First-principles data

Task: estimate the transition-state theory on optB88-vdW//r²SCAN+rVV10 result for the reaction Hf(NMe2)4 → C8H23HfN4* + H* (by C-H scission; Hf(NMe2)4 = tetrakis(dimethylamido)hafnium) at a full inhibitor layer of 1,3-diisopropylimidazol-2-ylidene (bound by IiPr → C9H15N2* + ½ H2; 1.9 per nm²) on clean Ru(0001) surface (1.57 nm² surface unit cell, gas-phase pressure of 10 Pa) (remark: not checked against measurements; a product has no bond to the surface, and might desorb; assumes that the H is carried off; with estimated vibrations).
Answer: log₁₀ of the net reaction rate per surface site (s⁻¹) at 150 °C, side reactions ignored -12.6, log₁₀ of the net reaction rate per surface site (s⁻¹) at 250 °C, side reactions ignored -11.5 and log₁₀ of the net reaction rate per surface site (s⁻¹) at 350 °C, side reactions ignored -10.7